formula & symmetry & theory & V/N [Å3/atom] \\
\hline
Si11C & Cm & r2SCAN & 18 \\